polar Pca2₁ HfO2 with cation-site La and anion-site F fractions of 12.5% and 6.25% respectively, zero stress, single Hf28La4O60F4 SQS, single domain, axis 1 ∥ long axis, axis 3 ∥ P (fluorite reference) | r2SCAN+rVV10 (remark: not checked against measurements) | stress-form piezoelectric constant (e33): -1.11 C/m² | stress-form piezoelectric constant (e31): -1.46 C/m² | stress-form piezoelectric constant (e32): -1.11 C/m² | stress-form piezoelectric constant (e15): -0.18 C/m² | stress-form piezoelectric constant (e24): 0.57 C/m²